Simulation summary

[r2SCAN+D4] K6H4ClF [C2/m] (remark: doubtful: it includes the strain energy of another functional's geometry): excess enthalpy over a mechanical mixture of P-3m1 K3H2F and P-3m1 K3H2Cl = 14.83 meV/atom